First-principles data

CsNa₃Hg [No. 11] / r2SCAN meta-GGA / ρλ along the worst axis 67.2 ×10⁻¹⁶ Ω m²
PdPt6Ge [Fmmm] / r2SCAN meta-GGA / optical absorption per unit volume of a small spherical particle in water between 400 and 700 nm 14 μm²/μm³ / optical absorption per unit volume of a small spherical particle in water between 700 and 1350 nm 2.7 μm²/μm³
BaMg₄In₂ [No. 136] / r2SCAN meta-GGA / interband part of Im ε(ω) at a photon energy of 3 eV 8.0 / interband part of Im ε(ω) at a photon energy of 5 eV 2.8
Sr₂InSbP [No. 11] / r2SCAN+rVV10 / atomic volume 32.5 Å3/atom
ordered Hf₀.₅Ti₁.₅N [No. 38] / r2SCAN meta-GGA / elastic constant C55 155 GPa / elastic constant C66 144 GPa
K₂CuHCl₆ [No. 14] / HSE06 hybrid DFT / computed smallest valence-to-conduction band separation at the same k-point 2.00 eV / computed electronic band gap Eg with SOC included 1.96 eV
MoCl3 [P-31c] / r2SCAN+U+rVV10 shifted to the HSE06 gap / direct absorption edge (α = 1 μm⁻¹) 3.69 eV / computed energy difference ΔE (absorption onset minus band gap) 0.07 eV / direct absorption edge (α = 10 μm⁻¹) 3.82 eV / direct optical absorption coefficient α at λ = 589 nm 0.00 per μm / maximum theoretical PV efficiency for a 0.5-micrometer-thick absorber (direct absorption only) 0.6 %
LaIrAl₂ [No. 166] / r2SCAN meta-GGA / E_form -0.79 eV/atom
MgTi [No. 67] / r2SCAN meta-GGA / Ti quadrupolar coupling magnitude 3.69 MHz / Ti NQR frequency ν_NQR (highest line) 0.789 MHz
IrS₄ [No. 14] / r2SCAN+rVV10 / Fermi-level density of states 0.45 per eV per atom
RbLaTeCl₂ [No. 63] / r2SCAN+rVV10 / electron effective mass 0.45 m_0
BiCuRuO₅ [No. 15] / r2SCAN+U / computed smallest valence-to-conduction band separation at the same k-point 0.40 eV / computed electronic band gap Eg with SOC included 0.22 eV / computed spin-orbit-corrected direct band-gap energy 0.39 eV
ZrTi₂NiPd₃As₄ [No. 6] / r2SCAN meta-GGA / E_form -0.78 eV/atom
Zr₄ZnInC₂ [No. 187] / r2SCAN meta-GGA (remark: elastically unstable) / ρ_calc 6.66 g/cm³
PbTe2 [Pa-3] / r2SCAN+rVV10 / electron effective mass 0.48 m_0
La2MgPd4Sn3 [P-4m2] / r2SCAN meta-GGA / interband part of Im ε(ω) at a photon energy of 3 eV 9.0 / interband part of Im ε(ω) at a photon energy of 5 eV 6.6
Ca₂Fe₂₂O₃₃ [No. 1] / HSE06 hybrid DFT / computed smallest valence-to-conduction band separation at the same k-point 1.08 eV
Ba3In5 [Cmcm] / r2SCAN meta-GGA / computed bandgap 0.00 eV
Ca₂Cu₂ZrS₅ [No. 12] / r2SCAN + SOC / electronic band gap at the r2SCAN+SOC level 0.24 eV
Bi3In3S8 [R-3m] / r2SCAN+rVV10 / Fermi-level density of states 0.22 per eV per atom
RbBiBe2F8 [R32] / r2SCAN shifted to the HSE06 gap / ordinary-ray index of refraction at a wavelength of 589 nm 1.50 / refractive index along the c axis at 589 nm 1.51
K₄NiF₆ [No. 167] / r2SCAN+U / electron density-of-states effective mass 24 m_0 / NC (300 K) 3e+21 cm^-3 / CB1–CB2 separation within the CBM spin channel 0.00 eV / exchange splitting between the conduction band minima of the two spin channels 0.22 eV / effective hole mass 42 m_0 / hole DOS mass mdh 31 m_0
LiBaScSe₃ [No. 63] / r2SCAN meta-GGA / E_form -2.01 eV/atom
Sc₃PdCu₂Al₃ [No. 189] / r2SCAN meta-GGA / Fermi-level density of states 0.50 per eV per atom